formula; symmetry; system; theory; result
tetragonal Ca2AgCu4As3; P-4m2; neutral point defect Cu_As (4-fold site), supercell of 30 atoms; r2SCAN; "average outward relaxation of the first-neighbor shell around the defect 0.052 angstrom; max. displacement of host atoms 0.141 angstrom"
Na2ZrCl6; R-3; sheet, 1 layer; GW (G0W0@r²SCAN); calculated energy band gap 7.7 eV
hexagonal Nb2CuZn3 (10-10); P63/mmc; 13.0 Å thick; r2SCAN; surface energy 1.9 J m-2
trigonal Hf2TaC2N (11-20); P3m1; 4.8 Å thick; r²SCAN+SOC; WF 3.7 eV
tetragonal Zr2CoZn; P4/mmm; point defect Al_Zn, on 1 of 8 sublattice sites; PBEsol; "density of states N(E) averaged over approximately E_F ± 0.4 eV 0.752 states/eV per atom; net μ_spin per cell 0.000 μ_B; max. atomic spin moment m_s 0.938 μ_B"
tetragonal AgIn2AsTe2; I-4m2; -; LDA; calculated energy band gap 0.0 eV
CaMgAl; P-62m; -; PBEsol; lowest optical-branch frequency at the BZ center (negative for an imaginary mode) 122.1 cm-1
orthorhombic Sc4BiTe3; Cmmm; -; PBEsol; volume 25 Å³ per atom